aminated monoclinic HfO2(001), with 3.8 bridging NH2 and 3.8 bridging OH per nm², reaction MoF6 → MoF5* + F*, 1.06 nm² cell; r2SCAN+rVV10 (remark: other bonds change too; the slab has a lower form); length of the new Mo-O bond in the product: 1.74 Å; length of the new F-Hf bond in the product: 1.96 Å